1. delafossite CuInO2 in R-3m, bands: hse06, direction: fastest, kelvin: 300, field: 100, length: 50: ensemble Monte Carlo (on r2SCAN's valleys corrected by HSE06) electron drift velocity at 100 kV/cm 1.00 10⁷ cm/s, average electron energy at 100 kV/cm 0.062 eV, mean electron velocity over the first 50 nm of travel (E = 100 kV/cm) 0.94 10⁷ cm/s, μ_e along the field (Monte Carlo) 190 cm²/(V s)